Computed values

formula & symmetry & theory & calculated bandgap [eV] \\
\hline
RbNa2P & R3m & DFT-HSE06 & 0.51 \\
As2SbTe3 & P-3m1 & DFT-HSE06 & 0.00 \\